optB86b-vdW gives tetragonal LaNiRuGe2 (No. 119) a density of states within about 0.4 eV of the Fermi level of 0.668 states/eV per atom.
DFT (LDA) gives the (100) surface of USbS (P4/nmm) (8.0 Å film) a density of states within about 0.2 eV of the Fermi level of 2.249 states/eV per atom, a spin polarisation near the Fermi level of 78.38 % and a largest spin moment on one atom of 1.932 μB.
DFT-HSE06 predicts that the (110) face of fergusonite gadolinium niobate (9.6 Å thick film) has an electron affinity of 1.21 eV.
DFT-PBEsol gives rhombohedral BaMg2P2O8 (No. 148) an elastic constant C13 of 37.16 GPa, an elastic constant C33 of 69.41 GPa, an elastic constant C44 of 46.53 GPa and a Poisson's ratio (Hill average) of 0.212.
DFT-PBEsol gives neutral Vac_As (site 3 of 4) in monoclinic InAlAsSb (No. 8) (32-atom supercell, referenced to the pure elements) a defect formation energy of 2.72 eV.
DFT-PBEsol predicts that In substituting for Mo (site 3 of 3) in a sheet of TaMo3ReS10 (1 in 6) has a lattice constant a of 3.223 Å, a lattice constant b of 13.93 Å, a height between the outermost atoms of 3.224 Å, a mean distance from the doped site to its 6 nearest neighbours of 2.574 Å and a change in area per atom of 3.472 %.
DFT (LDA) gives a (001)-oriented film of Ru2Co3 (t_film ≈ 13 Å, surface ∥ parent {110}_cubic) a density of states within about 0.2 eV of the Fermi level of 1.521 states/eV per atom, a spin polarisation near the Fermi level of -16.54 % and a largest spin moment on one atom of 1.242 μB.
DFT-r2SCAN predicts that hexagonal FeRhNi6 (No. 187) has a lattice constant a of 5.033 Å and a lattice constant c of 4.088 Å.
MVS gives cubic BeHg3S4 (No. 215) a mean electron mass of 0.18 m_e.
r²SCAN-L predicts that tetragonal CsKRb2Ca4As4 (No. 107) has a median energy of the optical transitions of 3.916 eV.
DFT-HSE06 predicts that B_Si in orthorhombic barium orthosilicate (No. 62) (1 of 4 replaced) has a theoretical widest gap near the Fermi level of 4.141 eV, a theoretical gap between filled and empty levels of 1.639 eV, a net spin moment of the cell of 1 μB and a largest spin moment on one atom of 0.539 μB.
DFT-r2SCAN gives the (111) face of cubic PdZn3 (No. 221) (6.6 Å thick film) (remark: doubtful) a density of states within about 0.2 eV of the Fermi level of 0.411 states/eV per atom.
r²SCAN+rVV10 predicts that the (110) face of orthorhombic gallium vanadate (No. 63) (13.8 Å thick film) has a theoretical smallest direct gap of 0.533 eV.
DFT-r2SCAN predicts that the (001) face of tetragonal Co2Ni3 (No. 139) (17.5 Å thick film) has a theoretical band gap of 0.00 eV.
SevenNet-l3i5 (machine-learned potential) predicts that the (10-10) face of hexagonal NiSn (No. 194) (13.6 Å thick film) has a surface energy of 0.90 J/m2.
GFN1-xTB (tight binding) predicts that a neutral Ge interstitial in Ge2Si3C3 (Amm2) (32-atom cell) has a density of states within about 0.4 eV of the Fermi level of 0.158 states/eV per atom.